Simulation summary

| formula | space group | case | theory | remark | result | measured |
|---|---|---|---|---|---|---|
| Ca<sub>3</sub>Ag<sub>6</sub>Sn<sub>4</sub>Si<sub>2</sub> | No. 12 | - | hybrid DFT (HSE06) | - | ΔH<sub>f</sub> -0.26 eV per atom | - |
| KInH | No. 166 | - | DFT-PBEsol | - | lowest zone-center optical phonon frequency (negative if imaginary) 96.13 cm^-1 | - |
| Mg<sub>3</sub>Y<sub>3</sub>LuCo<sub>2</sub> | No. 6 | - | optB88-vdW | - | D(E) averaged from about 0.4 eV below to about 0.4 eV above E<sub>F</sub> 0.913 states/eV per atom | - |
| TiBi<sub>2</sub> (1 0 0) | No. 70 | 5.7 Å thick | DFT (r2SCAN) | - | D(E) averaged from about 0.2 eV below to about 0.2 eV above E<sub>F</sub> 0.560 states/eV per atom | - |
| TaIr<sub>2</sub>Cu | No. 139 | - | DFT-PBEsol | - | D(E) averaged from about 0.4 eV below to about 0.4 eV above E<sub>F</sub> 0.575 states/eV per atom | - |
| La3Pd | Pnma | (100) surface, 7.2 Å film | HISS | doubtful: it includes the strain energy of another functional's geometry | surface energy 0.84 J/m^2 | - |
| ramsdellite titanium(IV) oxide | - | titanium-site lithium, 1/8 substitution | optB88-vdW | - | M<sub>tot</sub> per cell 3 Bohr magnetons; largest on-site spin moment 1.037 Bohr magnetons | - |
| germanium disulphide | No. 43 | - | hybrid DFT (HSE06) | doubtful: it relaxed to a cell whose proportions differ from the given one's by over 8% | theoretical band gap 3.54 eV | GeS2 (amorphous): optical gap = 3.15 eV |
| MgCd<sub>2</sub>HgS<sub>4</sub> | No. 6 | - | HISS | - | theoretical largest E<sub>g</sub> near the Fermi energy 2.553 eV; theoretical gap between the highest occupied and lowest unoccupied levels 2.553 eV | - |
| Ca<sub>3</sub>Ni<sub>2</sub>Ga<sub>3</sub> (0 1 0) | No. 12 | 6.1 Å thick | DFT-PBEsol | - | D(E) averaged from about 0.2 eV below to about 0.2 eV above E<sub>F</sub> 0.565 states/eV per atom | - |
| CsKAs2F8 | C2 | - | B1WC | - | strong optical absorption onset E<sub>onset</sub> at 10 μm⁻¹ 6.432 eV; optical reflectivity at a wavelength of 589 nm 4.023 %; real refractive index (589 nm) 1.502; k at 589 nm 0.000; real refractive index (193 nm) 1.855; k at 193 nm 0.141 | - |
| Hf2S3Se | Pm | - | DFT (LDA) | - | theoretical band gap 0.71 eV | - |
| KNCO (11-20) | No. 160 | 6.2 Å thick | DFT (r2SCAN) | - | ionisation energy 5.60 eV | - |
| LuSn2 | - | (001) film, about 8 Å thick | hybrid DFT (HSE06) | - | work function φ 3.99 eV | - |
| VPt<sub>3</sub>Te<sub>8</sub> | No. 164 | - | PBEsol+DMFT | - | maximum long-time d-shell magnetic moment in the paramagnetic phase 2.492 Bohr magnetons; largest equal-time local magnetic moment of any d shell 2.829 Bohr magnetons | - |
| orthorhombic SiS2 | Ibam | Pb substituting for Si, 10% Pb | HSE06+D3 | - | theoretical largest E<sub>g</sub> near the Fermi energy 2.384 eV; theoretical gap between the highest occupied and lowest unoccupied levels 2.384 eV | - |